{"formula": "HfCu4Au", "sg": "#216", "xc": "DFT (r2SCAN)", "crystallographic density Dx [g/cm^3]": 12.79, "mean distance to the closest neighbouring atom [Å]": 2.573, "length of lattice vector a [Å]": 6.889, "mean Cu-site bond distance (CN = 6) [Å]": 2.436}
{"formula": "VZrCN", "sg": "#129", "xc": "AM05", "calculated electronic band gap [eV]": 0.0}
{"formula": "hcp Ni", "sg": "#194", "case": "+3% shear strain between [1-100] and [11-20]", "xc": "DFT-PBEsol", "lowest optical-branch frequency at the BZ center (negative for an imaginary mode) [cm^-1]": 139.1}
{"formula": "CaMg6In2", "sg": "#123", "xc": "PET-OMat-S (machine-learned potential)", "cell volume per atom [A^3/atom]": 25}
{"formula": "Sc3RhAl3Sn2", "sg": "#189", "xc": "DFT-PBEsol", "lowest optical-branch frequency at the BZ center (negative for an imaginary mode) [cm^-1]": 116.7, "ρab (phonon-limited, 300 K) [μΩ·cm]": 29.78, "e-ph resistivity at 300 K (I ∥ c) [μΩ·cm]": 32.22, "electron-phonon mass enhancement parameter λ": 0.213, "electronic mean free path at T = 300 K [nm]": 9.337}
{"formula": "Na2Pb2S3", "sg": "#12", "xc": "optB88-vdW", "remark": "doubtful", "hole eff. mass (directional harmonic avg.) [mₑ]": 0.448}
{"formula": "CdN6", "sg": "#5", "xc": "DFT (r2SCAN)", "crystallographic density Dx [g/cm^3]": 3.255, "mean distance to the closest neighbouring atom [Å]": 1.315, "length of lattice vector a [Å]": 13.94, "c-axis lattice parameter [Å]": 5.434, "β (conventional cell) [deg]": 102.6, "Cd–neighbour distance averaged over the 4 closest atoms [Å]": 2.279, "measured": "CdN6 (Pbca): density 3.24 g/cm³"}
{"formula": "Ba3P2O8", "sg": "#166", "xc": "DFT-PBEsol", "lowest optical-branch frequency at the BZ center (negative for an imaginary mode) [cm^-1]": 59.58, "average ε∞": 3.384, "static refractive index n(0) averaged over directions": 1.839, "optical birefringence (extraordinary minus ordinary)": -0.004, "measured": "refractive index 1.645 (at 589 nm, greatest principal value)"}
{"formula": "GaAl3N3Sb", "sg": "P3m1", "xc": "rVV10", "lowest optical-branch frequency at the BZ center (negative for an imaginary mode) [cm^-1]": 38.47}
{"formula": "SrCoSi6", "sg": "#123", "xc": "PBEsol+SOC", "calculated electronic band gap [eV]": 0.0}
{"formula": "GaAl3N3As", "sg": "#8", "case": "at 6 GPa", "xc": "DFT-PBEsol", "remark": "without LO-TO splitting", "highest Γ-point phonon frequency [cm^-1]": 663}
{"formula": "Hf2ZrN", "sg": "#65", "case": "+2.4% uniaxial strain along [010]", "xc": "DFT (r2SCAN)", "lowest optical-branch frequency at the BZ center (negative for an imaginary mode) [cm^-1]": 108.1}
{"formula": "Cu5In", "sg": "#189", "xc": "r2SCAN+rVV10", "DOS within ~0.2 eV of EF [states/eV per atom]": 0.285}
{"formula": "Ga2AlAsBi2", "sg": "P3m1", "xc": "PET-MAD-S 1.6 (machine-learned potential)", "modulus of rigidity (Hill average) [GPa]": 27.46, "E_Hill [GPa]": 69.19, "elastic constant C11 [GPa]": 86.50, "elastic constant C12 [GPa]": 29.42, "elastic constant C13 [GPa]": 25.55, "elastic constant C33 [GPa]": 98.22}
{"formula": "InYAl", "sg": "#194", "xc": "hybrid DFT (HSE06)", "bulk elastic modulus [GPa]": 72}
{"formula": "Ga5P2As3", "sg": "#44", "xc": "PET-OMat-S+D3(BJ) (machine-learned potential)", "remark": "without LO-TO splitting", "highest Γ-point phonon frequency [cm^-1]": 367}